{"formula": "a-In-Ga-O (cation ratio In:Ga = 1:1)", "case": "O atom (neighbours Ga at 1.83 Å (which has 4 O), Ga at 1.92 Å (4 O), Ga at 1.96 Å (3 O); 3.3 Å from the defect) at an O vacancy (charge 0; the missing O was bonded to 3 In and 1 Ga; nearest metals Ga at 1.6 Å, In at 2.1 Å, In at 2.6 Å, In at 2.6 Å and Ga at 3.6 Å)", "xc": "r2SCAN with half a core hole", "remark": "such values missed their lab check; a learned potential made the glass", "O K-edge absorption onset shift relative to the same atom without the defect [eV]": -0.48, "ΔE_centroid (O K-edge XAS, relative to the same atom without the defect) [eV]": -0.11}
{"formula": "a-In–Ga–Zn–O with cation ratio In:Ga:Zn = 3:1:1", "case": "O atom (neighbours Zn at 2.05 Å (which has 4 O), Zn at 2.08 Å (4 O), In at 2.10 Å (5 O), In at 2.16 Å (4 O); 2.46 Å from the defect) at an O vacancy (charge +2; the missing O was bonded to 3 In and 1 Zn; nearest metals In at 2.5 Å, In at 2.6 Å, Zn at 2.7 Å, In at 2.9 Å and In at 3.4 Å)", "xc": "r2SCAN with half a core hole", "remark": "such values missed their lab check; a learned potential made the glass", "O K-edge absorption onset shift relative to the same atom without the defect [eV]": -0.16, "ΔE_centroid (O K-edge XAS, relative to the same atom without the defect) [eV]": -0.20}